With DFT (PBEsol), we obtain for the (11-20) surface of ilmenite NaBiO3 (R-3) (11.2 Å film) a conduction band minimum below the vacuum level of 6.0 eV.
In experiments on SiO2 (amorphous), the electron affinity is 0.9 eV (300 K, approximate). Calculations on a (110)-oriented surface of orthorhombic tridymite (SiO<sub>2</sub>) (#20) (film 13.1 angstroms in thickness) with DFT (PBE) yield a conduction band minimum below the vacuum level of 4.7 eV.
Calculations on the (11-20) trigonal In<sub>3</sub>PSb<sub>2</sub> surface (#156) (film 4.5 angstroms in thickness) with DFT (PBE) yield a conduction band minimum below the vacuum level of 3.7 eV.
Calculations on the (11-20) trigonal MgGeN<sub>2</sub> surface (#156) (film 6.5 angstroms in thickness) with DFT (PBE) yield a conduction band minimum below the vacuum level of 4.1 eV.
As measured, InN (P63mc) has an electron affinity of 5.8 eV (approximate). With r2SCAN meta-GGA, we obtain for the (10-10) InN surface (film 6.2 angstroms in thickness) a conduction band minimum below the vacuum level of 4.5 eV.
With vdW-DF-cx, we obtain for the (11-20) hexagonal LiCl surface (#186) (film 9.8 angstroms in thickness) a conduction band minimum below the vacuum level of 1.5 eV.
In the lab, AgCl (Fm-3m) shows an electron affinity of 3 eV. Calculations on the (10-10) hexagonal AgCl surface (#186) (film 7.3 angstroms in thickness) with HSE06@PBE yield a conduction band minimum below the vacuum level of 4.4 eV.
Calculations on the (11-20) trigonal LuScO<sub>3</sub> surface (#156) (film 5.1 angstroms in thickness) with DFT-LDA yield a conduction band minimum below the vacuum level of 1.9 eV.